Simulation summary

With LAK on r2SCAN geometries, we obtain for an O atom (bonded to 1 In and 3 Zn; 2.93 Å from the defect) at interstitial H (charge -1; as H on metal; nearest metals Zn at 1.8 Å, In at 1.9 Å, In at 2.3 Å, Zn at 2.8 Å and Zn at 3.2 Å) in amorphous indium-zinc oxide (1:2 In:Zn) (remark: such values missed their lab check; a learned potential made the glass; usually not the lowest form at this charge; includes a lasting rearrangement of the glass; the sign means little, as η is near 1) a quadrupole coupling C_Q of ¹⁷O of -1.17 MHz. With LAK on r2SCAN geometries, we obtain for an O atom (bonded to 1 In and 2 Ga; 2.50 Å from the defect) at interstitial H (charge -1; as H on metal; nearest metals Ga at 1.8 Å, In at 1.9 Å, Ga at 2.8 Å, Ga at 3.0 Å and Zn at 3.2 Å) in amorphous oxide with a metal composition of In:Ga:Zn = 1:4:1 (remark: such values missed their lab check; a learned potential made the glass; usually not the lowest form at this charge) a quadrupole coupling C_Q of ¹⁷O of 5.06 MHz. With DFT-r2SCAN, we obtain for an O atom (bonded to 4 Zn at 1.94 to 2.00 Å) (the 2nd highest in coupling of 3 such) in amorphous In-Zn oxide (In:Zn = 1:5) (defect-free, quenched sample 3) (remark: such values missed their lab check; a learned potential made the glass; the sign means little, as η is near 1) a quadrupole coupling C_Q of ¹⁷O of 1.57 MHz and a field-gradient asymmetry η of 0.91. With HSE06 on r2SCAN geometries, we obtain for an O atom (bonded to 2 Ga and 1 Zn; 3.83 Å from the defect) at interstitial H (charge -1; as a hydroxyl; nearest metals Ga at 2.4 Å, Ga at 2.4 Å, Ga at 2.7 Å, Zn at 2.8 Å and Ga at 3.1 Å) in amorphous Ga-Zn oxide (Ga:Zn = 2:1) (remark: such values missed their lab check; a learned potential made the glass; metals trap two of the electrons; includes a lasting rearrangement of the glass) a quadrupole coupling C_Q of ¹⁷O of 4.86 MHz. With DFT-r2SCAN, we obtain for an O atom (bonded to 2 In and 2 Ga at 1.87 to 2.36 Å) in amorphous indium-gallium oxide (1:2 In:Ga) (defect-free quenched configuration #6) (remark: such values missed their lab check; a learned potential made the glass) a quadrupole coupling C_Q of ¹⁷O of -2.56 MHz and a field-gradient asymmetry η of 0.20. With DFT-r2SCAN, we obtain for an O atom (bonded to 1 In, 1 Ga and 1 Zn; to 2 In, 1 Ga and 1 Zn without the defect; 3.68 Å from the defect) at interstitial H (charge -1; as a hydroxyl; nearest metals Zn at 2.5 Å, Ga at 2.5 Å, Ga at 2.6 Å, Zn at 2.9 Å and Ga at 3.1 Å) in amorphous oxide with a metal composition of In:Ga:Zn = 1:2:1 (remark: such values missed their lab check; a learned potential made the glass; it may ionize in a larger cell; metals trap two of the electrons, and in HSE06 such forms are almost never as stable as charge +1; includes a lasting rearrangement of the glass) a quadrupole coupling C_Q of ¹⁷O of 5.92 MHz and a field-gradient asymmetry η of 0.64. Calculations on an O atom (bonded to 1 Ga and 2 Zn; 2.91 Å from the defect) at an O vacancy holding one H (charge +1; as H on metal; the missing O was bonded to 2 Ga and 1 Zn; nearest metals Ga at 1.8 Å, Zn at 2.2 Å, Ga at 2.9 Å, Zn at 3.1 Å and Zn at 3.2 Å) in amorphous oxide with a metal composition of In:Ga:Zn = 1:1:2 with DFT-r2SCAN (remark: such values missed their lab check; a learned potential made the glass; includes a lasting rearrangement of the glass; the sign means little, as η is near 1) yield a quadrupole coupling C_Q of ¹⁷O of 5.17 MHz and a field-gradient asymmetry η of 0.97. With DFT-r2SCAN, we obtain for an O atom (bonded to 3 In; 2.75 Å from the defect) at interstitial H (charge +1; as a hydroxyl; nearest metals Zn at 2.3 Å, In at 2.5 Å, In at 2.5 Å, In at 2.7 Å and In at 2.8 Å) in amorphous indium-zinc oxide (1:3 In:Zn) (remark: such values missed their lab check; a learned potential made the glass) a quadrupole coupling C_Q of ¹⁷O of 4.72 MHz and a field-gradient asymmetry η of 0.80. Calculations on an O atom (bonded to 3 In and 1 Zn; 2.72 Å from the defect) at an O vacancy holding two H (charge 0; as two H on metals; the missing O was bonded to 2 In and 1 Zn; nearest metals Zn at 2.0 Å, In at 2.2 Å, In at 2.5 Å, Zn at 2.7 Å and In at 3.5 Å) in amorphous In-Zn oxide (In:Zn = 5:1) with DFT-r2SCAN (remark: such values missed their lab check; a learned potential made the glass; includes a lasting rearrangement of the glass) yield a quadrupole coupling C_Q of ¹⁷O of 2.08 MHz and a field-gradient asymmetry η of 0.11. With LAK on r2SCAN geometries, we obtain for an O atom (bonded to 3 In and 1 Ga; 3.50 Å from the defect) at an O vacancy (charge 0; the missing O was bonded to 3 In; nearest metals In at 1.6 Å, In at 2.2 Å, In at 2.6 Å, In at 2.8 Å and Ga at 3.0 Å) in amorphous In-Ga oxide (In:Ga = 3:1) (remark: such values missed their lab check; a learned potential made the glass) a quadrupole coupling C_Q of ¹⁷O of 1.96 MHz. Calculations on an O atom (bonded to 2 In and 1 Ga at 1.98 to 2.12 Å) in amorphous indium-gallium oxide (1:5 In:Ga) (defect-free quenched configuration #7) with HSE06 on r2SCAN geometries (remark: such values missed their lab check; a learned potential made the glass) yield a quadrupole coupling C_Q of ¹⁷O of 4.47 MHz. Calculations on an O atom (bonded to 1 Ga and 2 Zn at 1.84 to 1.94 Å) in amorphous gallium-zinc oxide (1:1 Ga:Zn) (defect-free quenched configuration #8) with DFT-r2SCAN (remark: such values missed their lab check; a learned potential made the glass) yield a quadrupole coupling C_Q of ¹⁷O of 4.10 MHz and a field-gradient asymmetry η of 0.45. Calculations on an O atom (bonded to 3 In; 3.44 Å from the defect) at an O vacancy holding one H (charge +1; as H on metal; the missing O was bonded to 3 In; nearest metals In at 2.0 Å, In at 2.3 Å, In at 2.4 Å, In at 3.1 Å and In at 3.2 Å) in amorphous indium-zinc oxide (2:1 In:Zn) with HSE06 on r2SCAN geometries (remark: such values missed their lab check; a learned potential made the glass; the structure isn't a minimum in HSE06) yield a quadrupole coupling C_Q of ¹⁷O of 5.93 MHz. Calculations on an O atom (bonded to 3 In and 1 Zn; 3.12 Å from the defect) at interstitial H (charge +1; as a hydroxyl; nearest metals In at 2.4 Å, Zn at 2.4 Å, Zn at 2.5 Å, Zn at 2.6 Å and Zn at 2.7 Å) in amorphous oxide with a metal composition of In:Ga:Zn = 2:1:3 with LAK on r2SCAN geometries (remark: such values missed their lab check; a learned potential made the glass) yield a quadrupole coupling C_Q of ¹⁷O of 1.75 MHz. Calculations on an O atom (bonded to 2 In and 1 Zn; to 2 In and 2 Zn without the defect; 2.83 Å from the defect) at an O vacancy holding one H (charge +1; as H on metal; the missing O was bonded to 3 In and 1 Zn; nearest metals Zn at 1.8 Å, In at 2.2 Å, In at 2.3 Å, In at 2.8 Å and In at 2.9 Å) in amorphous indium-zinc oxide (1:1 In:Zn) with HSE06 on r2SCAN geometries (remark: such values missed their lab check; a learned potential made the glass) yield a quadrupole coupling C_Q of ¹⁷O of -5.13 MHz. Calculations on an O atom (bonded to 1 Ga and 3 Zn; to 1 In, 1 Ga and 2 Zn without the defect; 3.68 Å from the defect) at interstitial H (charge -1; as a hydroxyl; nearest metals Zn at 2.7 Å, Ga at 2.7 Å, Ga at 2.9 Å, In at 2.9 Å and Ga at 3.2 Å) in amorphous oxide with a metal composition of In:Ga:Zn = 1:3:2 with HSE06 on r2SCAN geometries (remark: such values missed their lab check; a learned potential made the glass; metals trap two of the electrons, and in HSE06 such forms are almost never as stable as charge +1) yield a quadrupole coupling C_Q of ¹⁷O of -4.31 MHz. Calculations on an O atom (bonded to 1 In and 2 Ga; 2.96 Å from the defect) at an O vacancy with one H 2.5 Å away (charge -1; as H on metal; the missing O was bonded to 3 In; the metals nearest to the vacant site are In at 1.6 Å, In at 1.9 Å, In at 2.2 Å, Ga at 3.2 Å and In at 3.5 Å) in amorphous indium-gallium oxide (1:1 In:Ga) with HSE06 on r2SCAN geometries (remark: such values missed their lab check; a learned potential made the glass; metals trap two of the electrons, and in HSE06 such forms are almost never as stable as charge +1) yield a quadrupole coupling C_Q of ¹⁷O of 5.22 MHz. With DFT-r2SCAN, we obtain for an O atom (bonded to 1 Ga and 2 Zn at 1.80 to 1.97 Å) in amorphous Ga-Zn oxide (Ga:Zn = 1:2) (defect-free, quenched sample 6) (remark: such values missed their lab check; a learned potential made the glass) a quadrupole coupling C_Q of ¹⁷O of 4.84 MHz and a field-gradient asymmetry η of 0.51. With HSE06 on r2SCAN geometries, we obtain for an O atom (bonded to 3 Ga; 3.04 Å from the defect) at interstitial H (charge +1; as a hydroxyl; nearest metals Ga at 2.3 Å, Ga at 2.4 Å, Ga at 2.7 Å, Ga at 2.7 Å and Ga at 3.0 Å) in Ga2O3 with an amorphous structure (remark: such values missed their lab check; a learned potential made the glass) a quadrupole coupling C_Q of ¹⁷O of 3.39 MHz. With DFT-r2SCAN, we obtain for an O atom (bonded to 4 In; 2.89 Å from the defect) at an O vacancy holding one H (charge +1; as H on metal; the missing O was bonded to 2 In and 2 Zn; nearest metals Zn at 1.7 Å, In at 2.0 Å, In at 2.6 Å, Zn at 2.8 Å and Zn at 3.0 Å) in amorphous oxide with a metal composition of In:Ga:Zn = 5:1:6 (remark: such values missed their lab check; a learned potential made the glass; the sign means little, as η is near 1) a quadrupole coupling C_Q of ¹⁷O of 3.41 MHz and a field-gradient asymmetry η of 0.99. With DFT-r2SCAN, we obtain for an O atom (bonded to 4 In; 3.61 Å from the defect) at interstitial H (charge -1; as a hydroxyl; nearest metals In at 2.7 Å, In at 2.8 Å, In at 2.8 Å, In at 3.0 Å and In at 3.0 Å) in amorphous oxide with a metal composition of In:Ga:Zn = 10:1:1 (remark: such values missed their lab check; a learned potential made the glass; metals trap two of the electrons, and in HSE06 such forms are almost never as stable as charge +1; includes a lasting rearrangement of the glass) a quadrupole coupling C_Q of ¹⁷O of -1.71 MHz and a field-gradient asymmetry η of 0.82. With HSE06 on r2SCAN geometries, we obtain for an O atom (bonded to 2 In and 1 Ga; 2.99 Å from the defect) at an O vacancy holding one H (charge +1; as H on metal; the missing O was bonded to 2 In and 1 Ga; nearest metals Ga at 1.9 Å, In at 2.1 Å, In at 2.2 Å, In at 3.4 Å and In at 3.6 Å) in amorphous indium-gallium oxide (2:1 In:Ga) (remark: such values missed their lab check; a learned potential made the glass) a quadrupole coupling C_Q of ¹⁷O of -6.52 MHz. With HSE06 on r2SCAN geometries, we obtain for an O atom (bonded to 4 In at 2.13 to 2.19 Å) in In2O3 with an amorphous structure (defect-free quenched configuration #7) (remark: such values missed their lab check; a learned potential made the glass) a quadrupole coupling C_Q of ¹⁷O of -2.60 MHz. Calculations on an O atom (bonded to 1 In and 2 Ga; 2.99 Å from the defect) at interstitial H (charge -1; as H on metal; nearest metals Ga at 1.6 Å, Ga at 1.9 Å, Zn at 3.1 Å, In at 3.1 Å and Ga at 3.4 Å) in amorphous oxide with a metal composition of In:Ga:Zn = 2:1:2 with HSE06 on r2SCAN geometries (remark: such values missed their lab check; a learned potential made the glass; usually not the lowest form at this charge; includes a lasting rearrangement of the glass) yield a quadrupole coupling C_Q of ¹⁷O of 4.83 MHz.